DFT results

formula & symmetry & system & functional & volume [Å³ per atom] \\
\hline
ordered Zr₂CTe₀.₅Se₀.₅ & P6̄m2, #187 & - & hybrid DFT (HSE06) & 17.1 \\
Mo₄SnV & Cmmm, #65 & at 3 GPa & PET-OMat-S (machine-learned potential) & 15.9 \\